Computed values

- Cu4 Pd5 Pt1 (P2/m, no. 10): PET-OMat-S (machine-learned potential) transverse wave speed c_T in a polycrystalline solid 2.198 km/s, Debye temperature Θ_D from the average sound velocity 304.5 K
- Cd5SeTe4 (Imm2): DFT (PBEsol) transverse wave speed c_T in a polycrystalline solid 1.571 km/s, Debye temperature Θ_D from the average sound velocity 164.1 K
- Np4SO3 (Pm-3m): SevenNet-l3i5 (machine-learned potential) transverse wave speed c_T in a polycrystalline solid 1.586 km/s, Debye temperature Θ_D from the average sound velocity 204.1 K
- O8 Pb2 Zr3 (C2/m, no. 12): DFT (PBEsol) transverse wave speed c_T in a polycrystalline solid 2.332 km/s, Debye temperature Θ_D from the average sound velocity 310.6 K
- B4 Mn2 V1 (P1, no. 1): SevenNet-0 (machine-learned potential) transverse wave speed c_T in a polycrystalline solid 3.943 km/s, Debye temperature Θ_D from the average sound velocity 653.7 K
- C2 Co1 Ni11 Zn4 (Fmmm, no. 69): SevenNet-0 (machine-learned potential) transverse wave speed c_T in a polycrystalline solid 2.593 km/s, Debye temperature Θ_D from the average sound velocity 390.6 K
- Cs4 Pd2 Se1 Te3 (Pm, no. 6): DFT (PBEsol) transverse wave speed c_T in a polycrystalline solid 1.055 km/s, Debye temperature Θ_D from the average sound velocity 108.1 K
- C4 Nb3 Ta1 Ti1 (Cm, no. 8): PET-OMat-S (machine-learned potential) transverse wave speed c_T in a polycrystalline solid 4.178 km/s, Debye temperature Θ_D from the average sound velocity 596.5 K
- As3 Na2 Pb4 Rb2 Sb1 (Cm, no. 8): DFT (PBEsol) transverse wave speed c_T in a polycrystalline solid 1.418 km/s, Debye temperature Θ_D from the average sound velocity 147.6 K
- Ti4Rh4AsP3 (P-43m): r2SCAN meta-GGA transverse wave speed c_T in a polycrystalline solid 3.106 km/s, Debye temperature Θ_D from the average sound velocity 412.6 K
- CoNiAl12 (P-1): MACE-MPA-0 (machine-learned potential) transverse wave speed c_T in a polycrystalline solid 2.950 km/s, Debye temperature Θ_D from the average sound velocity 397.3 K
- Ni1 Pt3 Si8 (Pm-3m, no. 221): MACE-MPA-0 (machine-learned potential) transverse wave speed c_T in a polycrystalline solid 1.939 km/s, Debye temperature Θ_D from the average sound velocity 261.1 K